| Crystal | System | Method | Rh-N internuclear distance for the bond broken in going from reactants to products [Å] | Rh–N Mayer BO (bond cleaved in the reaction) | H-O internuclear distance for the bond broken in going from reactants to products [Å] | H–O Mayer BO (bond cleaved in the reaction) | r(Rh–O) for the bond made in the reaction [Å] | Mayer bond order of the new Rh–O bond made by the reaction |
|---|---|---|---|---|---|---|---|---|
| product complex of the gas-phase protolysis Rh(Me-amd)(CO)2 + CH3OH → Rh(CH3O)(CO)2 + HMe-amd | singlet; HMe-amd: N,N'-dimethylacetamidine, Me-amd: N,N'-dimethylacetamidinate | ωB97X-D3(BJ) | 2.13 | 0.34 | 1.65 | 0.16 | 2.01 | 0.50 |